DFT results

Calculations on CoTi2O5 (Cmc21) (ion: Cu, by: interstitial, directions: 1) with r2SCAN+U (on a learned potential's structures, which DFT didn't relax again where its forces were small, with any size correction from that potential's own relaxations) yield a diffusion barrier of interstitial copper along the most favourable path of 0.614 eV. With r2SCAN+U (on a learned potential's structures, which DFT didn't relax again where its forces were small, with any size correction from that potential's own relaxations), we obtain for MgFe(CO3)2 (R-3) a diffusion barrier of interstitial copper along the most favourable path of 0.72 eV. Calculations on X2-lutetium oxyorthosilicate with r2SCAN (on a learned potential's structures, which DFT didn't relax again where its forces were small, with any size correction from that potential's own relaxations) yield a diffusion barrier of interstitial copper along the most favourable path of 0.968 eV. Calculations on La3GdO6 (Ia-3) (ion: Cu, by: interstitial, directions: 1) with r2SCAN (on a learned potential's structures, which DFT didn't relax again where its forces were small, with any size correction from that potential's own relaxations) yield a diffusion barrier of interstitial copper along the most favourable path of 1.351 eV. Calculations on Ba8PtO2 (C2/m) with r2SCAN (on a learned potential's structures, which DFT didn't relax again where its forces were small, with any size correction from that potential's own relaxations) yield a diffusion barrier of interstitial copper along the most favourable path of 0.429 eV. With r2SCAN+U (on a learned potential's structures, which DFT didn't relax again where its forces were small, with any size correction from that potential's own relaxations), we obtain for Zr9VO20 (P1) a diffusion barrier of interstitial copper along the most favourable path of 1.271 eV. With r2SCAN (on a learned potential's structures, which DFT didn't relax again where its forces were small, with any size correction from that potential's own relaxations), we obtain for CsPaO3 (Pm-3m) a diffusion barrier of interstitial copper along the most favourable path of 1.297 eV. With r2SCAN (on a learned potential's structures, which DFT didn't relax again where its forces were small, with any size correction from that potential's own relaxations), we obtain for MgVO3 (Cmcm) (ion: Cu, by: interstitial, directions: 1) a diffusion barrier of interstitial copper along the most favourable path of 0.226 eV. Calculations on smirnite (Bi2O2(TeO3)) with r2SCAN (on a learned potential's structures, which DFT didn't relax again where its forces were small, with any size correction from that potential's own relaxations) yield a diffusion barrier of interstitial copper along the most favourable path of 0.406 eV. With r2SCAN (on a learned potential's structures, which DFT didn't relax again where its forces were small, with any size correction from that potential's own relaxations), we obtain for ErMn2O5 (Pbam) (ion: Cu, by: interstitial, directions: 1) a diffusion barrier of interstitial copper along the most favourable path of 1.474 eV. With r2SCAN (on a learned potential's structures, which DFT didn't relax again where its forces were small, with any size correction from that potential's own relaxations), we obtain for La2IrO6 (P2_1/c) a diffusion barrier of interstitial copper along the most favourable path of 1.884 eV. With r2SCAN+rVV10 (on a learned potential's structures, which DFT didn't relax again where its forces were small, with any size correction from that potential's own relaxations), we obtain for LaCO (C2/m) (remark: here with no correction for the supercell's size) a diffusion barrier of interstitial copper along the most favourable path of 1.534 eV. Calculations on BaRu2O6 (P-31m) with r2SCAN (on a learned potential's structures, which DFT didn't relax again where its forces were small, with any size correction from that potential's own relaxations) (remark: here with no correction for the supercell's size) yield a diffusion barrier of interstitial copper along the most favourable path of 0.39 eV. With r2SCAN (on a learned potential's structures, which DFT didn't relax again where its forces were small, with any size correction from that potential's own relaxations), we obtain for thulium vanadate (I4_1/amd) (ion: Cu, by: interstitial, directions: 1) a diffusion barrier of interstitial copper along the most favourable path of 0.042 eV. With r2SCAN (on a learned potential's structures, which DFT didn't relax again where its forces were small, with any size correction from that potential's own relaxations), we obtain for Ca3SbBO3 (P63/mmc) a diffusion barrier of interstitial copper along the most favourable path of 0.298 eV. With r2SCAN (on a learned potential's structures, which DFT didn't relax again where its forces were small, with any size correction from that potential's own relaxations), we obtain for Ruddlesden–Popper Sr3Sn2O7 (Cmc2_1) (remark: here with no correction for the supercell's size) a diffusion barrier of interstitial copper along the most favourable path of 0.281 eV.